amorphous InGaZnO_x (In/Ga/Zn molar ratio 1/4/1), Ga atom (bonded to 4 O; 3.89 Å from the defect) at an O vacancy (charge +2; the missing O was bonded to 2 Ga and 1 Zn; nearest metals Ga at 1.9 Å, Zn at 2.1 Å, Ga at 2.6 Å, Ga at 3.4 Å and Ga at 3.4 Å); DFT-r2SCAN (remark: such values missed their lab check; a learned potential made the glass; includes a lasting rearrangement of the glass); C_Q (e²qQ/h) of ⁷¹Ga: 17.1 MHz; asymmetry parameter of the nuclear quadrupole interaction: 0.41
amorphous Ga-Zn oxide (Ga:Zn = 5:1), Ga atom (bonded to 4 O; 3.31 Å from the defect) at an O vacancy holding two H (charge 0; as two H on metals; the missing O was bonded to 3 Ga; nearest metals Ga at 1.7 Å, Ga at 1.9 Å, Ga at 2.3 Å, Ga at 3.3 Å and Ga at 3.4 Å); HSE06 on r²SCAN geometries (remark: such values missed their lab check; a learned potential made the glass); C_Q (e²qQ/h) of ⁷¹Ga: -20.5 MHz
amorphous Ga-Zn oxide (Ga:Zn = 1:1), Ga atom (bonded to 4 O; 3.63 Å from the defect) at an O vacancy holding one H (charge -1; as H on metal; the missing O was bonded to 2 Ga and 1 Zn; nearest metals Zn at 1.7 Å, Ga at 1.7 Å, Ga at 2.1 Å, Zn at 3.4 Å and Ga at 3.5 Å); HSE06 on r²SCAN geometries (remark: such values missed their lab check; a learned potential made the glass; metals trap two of the electrons; the sign means little, as η is near 1); C_Q (e²qQ/h) of ⁷¹Ga: 9.8 MHz
amorphous indium-gallium oxide (1:5 In:Ga), Ga atom (bonded to 4 O at 1.81 to 1.89 Å) (the higher in coupling of 2 such), defect-free, quenched sample 4; DFT-r2SCAN (remark: such values missed their lab check; a learned potential made the glass); C_Q (e²qQ/h) of ⁷¹Ga: 18.4 MHz; asymmetry parameter of the nuclear quadrupole interaction: 0.82
amorphous gallium-zinc oxide (1:2 Ga:Zn), Ga atom (bonded to 5 O; 3.47 Å from the defect) at an O vacancy (charge 0; the missing O was bonded to 1 Ga and 2 Zn; nearest metals Ga at 1.5 Å, Zn at 1.5 Å, Zn at 2.1 Å, Ga at 3.2 Å and Zn at 3.4 Å); LAK on r²SCAN geometries (remark: such values missed their lab check; a learned potential made the glass); C_Q (e²qQ/h) of ⁷¹Ga: 26.3 MHz
amorphous indium-gallium oxide (2:1 In:Ga), Ga atom (bonded to 5 O; 3.17 Å from the defect) at interstitial H (charge -1; as H on metal; nearest metals In at 2.0 Å, In at 2.0 Å, Ga at 3.0 Å, Ga at 3.2 Å and In at 3.5 Å); LAK on r²SCAN geometries (remark: such values missed their lab check; a learned potential made the glass; usually not the lowest form at this charge; includes a lasting rearrangement of the glass; the sign means little, as η is near 1); C_Q (e²qQ/h) of ⁷¹Ga: -15.8 MHz
amorphous gallium-zinc oxide (2:1 Ga:Zn), Ga atom (bonded to 4 O; 3.33 Å from the defect) at interstitial H (charge -1; as H on metal; nearest metals Ga at 1.5 Å, Ga at 3.3 Å, Zn at 3.3 Å, Ga at 3.3 Å and Ga at 3.4 Å); HSE06 on r²SCAN geometries (remark: such values missed their lab check; a learned potential made the glass; usually not the lowest form at this charge; includes a lasting rearrangement of the glass); C_Q (e²qQ/h) of ⁷¹Ga: 8.1 MHz
amorphous indium-gallium oxide (1:1 In:Ga), Ga atom (bonded to 4 O; 3.91 Å from the defect) at an O vacancy holding one H (charge -1; as H on metal; the missing O was bonded to 1 In and 2 Ga; nearest metals Ga at 1.6 Å, Ga at 1.6 Å, In at 2.3 Å, In at 3.4 Å and Ga at 3.6 Å); HSE06 on r²SCAN geometries (remark: such values missed their lab check; a learned potential made the glass; metals trap two of the electrons, and in HSE06 such forms are almost never as stable as charge +1); C_Q (e²qQ/h) of ⁷¹Ga: 9.7 MHz